Calculated properties

Task: estimate the PBEsol result for Ra2Sr4NiPdO10 in C2/m.
Answer: E$_f$ -2.14 eV atom⁻¹

Task: estimate the PBEsol result for HfTiW2O8 in Cm.
Answer: E$_f$ -2.52 eV atom⁻¹

Q: What does r²SCAN give for Nb$_3$MnSe$_6$ (niobium manganese selenide) in P6$_3$22?
A: The length of lattice vector a is 6.077 Å and the cell parameter along the c axis is 13.16 Å.

Q: What does r²SCAN give for arsenic at the tellurium position (As$_{\mathrm{Te}}$) in Zr$_2$N$_2$Te in P6$_3$/mmc (1 in every 6 substituted)?
A: The substitution energy is 0.60 eV.

Q: What does r²SCAN give for InGa$_3$Al$_3$Sb$_7$ (indium gallium aluminum antimonide) in R3m?
A: The length of lattice vector a is 4.394 Å and the cell parameter along the c axis is 75.33 Å.

Q: What does HSE06 give for the (100) facet of YSc$_4$AlN$_6$ (yttrium scandium aluminum nitride) in C2/m (slab thickness = 4.7 Å) (remark: doubtful: the cell's symmetry or starting geometry may have kept it from a lower structure)?
A: The theoretical VBM–CBM gap is 0.00 eV.

Q: What does PBEsol give for a neutral manganese antisite on the zinc site (Mn$_{\mathrm{Zn}}$) (6-fold site) in MnZn$_2$WO$_6$ (manganese zinc tungsten oxide) in R3 (40 atoms per supercell) (remark: not the ground state)?
A: The total spin magnetic moment of the cell is 25 μ_B and the maximum spin magnetic moment on a single atom is 4.035 μ_B.

Q: What does HSE06 give for selenium at the tellurium position (Se$_{\mathrm{Te}}$) (6-fold site) in BaAgBiTe$_3$ (barium silver bismuth telluride) in P2$_1$/m (with 16.7% selenium)?
A: The length of lattice vector a is 9.393 Å, the cell length b is 4.522 Å, the cell parameter along the c axis is 9.909 Å, the average distance from the impurity site to the 6 nearest atoms is 3.004 Å and the relative change in mean atomic volume is -2.312 %.

Task: estimate the r2SCAN+rVV10 result for MnGe$_2$ (manganese germanide) in I4/mcm.
Answer: electronic density of states near the Fermi level (within about 0.2 eV) 0.421 states/eV per atom, spin polarization near E$_F$ -19.80 % and maximum spin magnetic moment on a single atom 2.445 μ_B

Q: What does r²SCAN give for a neutral boron interstitial (B$_{\mathrm{i}}$) in Mo-Cr-Pt compound MoCrPt$_{14}$ in P4/mmm (32 atoms per supercell)?
A: The electronic density of states near the Fermi level (within about 0.4 eV) is 0.974 states/eV per atom, the spin polarization near E$_F$ is 15.33 %, the total spin magnetic moment of the cell is 5.857 μ_B and the maximum spin magnetic moment on a single atom is 3.112 μ_B.

Task: estimate the SOGGA result for Bi substituting for S (site 2 of 3) in NaScP2S6 in Fdd2 (1 in 24).
Answer: total spin magnetic moment of the cell 1 μ_B and maximum spin magnetic moment on a single atom 0.355 μ_B

Q: What does r²SCAN give for the Sn-Hg-Bi compound Sn$_2$HgBi$_2$ in P4/mbm?
A: The E$_f$ is 0.17 eV atom⁻¹.

Task: estimate the HSE06 result for the V-W compound V$_9$W in P2$_1$/m (remark: doubtful: it includes the strain energy of another functional's geometry).
Answer: E$_f$ -0.02 eV atom⁻¹

Task: estimate the LDA result for the (11-20) facet of CsHgBiF$_6$ (cesium mercury bismuth fluoride) in P312 (slab thickness = 6.2 Å).
Answer: VBM depth below vacuum 7.14 eV

Task: estimate the r²SCAN result for CaMnAsH in P4/nmm.
Answer: length of lattice vector a 4.069 Å and cell parameter along the c axis 8.314 Å

Q: What does HSE12s+SOC give for the (110) facet of Hf$_2$VC$_3$ (hafnium vanadium carbide) in I4/mmm (slab thickness = 9.0 Å)?
A: The electronic density of states near the Fermi level (within about 0.2 eV) is 0.226 states/eV per atom.

Task: estimate the r²SCAN result for ThTlTe$_2$Br(001) surface in P2$_1$/m (slab thickness = 9.1 Å).
Answer: electron affinity 3.89 eV

Q: What does r²SCAN give for arsenic at the manganese position (As$_{\mathrm{Mn}}$) in L21 MnCo$_2$Si (1 in every 8 substituted)?
A: The electronic density of states near the Fermi level (within about 0.4 eV) is 0.269 states/eV per atom, the spin polarization near E$_F$ is 84.10 %, the total spin magnetic moment of the cell is 38 μ_B and the maximum spin magnetic moment on a single atom is 3.252 μ_B.

Task: estimate the HSE06 result for the neutral cobalt vacancy (V$_{\mathrm{Co}}$) (14-fold site) in Fe-Co-Al compound FeCoAl in P3m1 (36 atoms per supercell).
Answer: electronic density of states near the Fermi level (within about 0.4 eV) 0.311 states/eV per atom, spin polarization near E$_F$ -17.96 %, total spin magnetic moment of the cell 46.13 μ_B and maximum spin magnetic moment on a single atom 3.153 μ_B

Task: estimate the r²SCAN result for the (10-10) facet of Ca-Cu-Al compound CaCu$_2$Al in P6$_3$/mmc (slab thickness = 10.9 Å).
Answer: work function 3.23 eV

Q: What does r²SCAN give for germanium at the boron position (Ge$_{\mathrm{B}}$) (site 2 of 2) in beta-FeB$_4$O$_7$ (1 in every 16 substituted)?
A: The length of lattice vector a is 11.04 Å, the cell length b is 6.611 Å, the cell parameter along the c axis is 5.240 Å, the average distance from the impurity site to the 4 nearest atoms is 1.721 Å and the relative change in mean atomic volume is 3.813 %.

Task: estimate the N12 result for Te substituting for Br in CuGaBr4 in I-4 (1 in 20).
Answer: total spin magnetic moment of the cell 1 μ_B and maximum spin magnetic moment on a single atom 0.330 μ_B

Q: What does PET-OMat-S (machine-learned potential) give for the Ta-Ni-Al compound TaNi$_4$Al$_5$ in P4/mmm?
A: The lowest zone-centre optic mode frequency (negative when imaginary) is 75.93 cm⁻¹.

Task: estimate the r2SCAN+SOC result for a neutral Pt-on-Pd antisite in ScPtPd2 in P4/mmm (32-atom cell, from the pure elements) (remark: doubtful: it includes the strain energy of another functional's geometry).
Answer: ΔE$_f$ -0.27 eV